Calculated properties

## bare α-Al₂O₃(0001) slab, ordered monolayer of the thiol C11H22S (R-SH → RS* + H*, R = undec-10-enyl, H* on a surface anion), areal density 2.56 nm⁻², 1-molecule supercell
optB88-vdW on rev-vdW-DF2 geometries results
remark: this kind of calculation missed its lab check; such changes were mostly too negative
ΔΦ (vacuum level shift, no band bending): 0.71 eV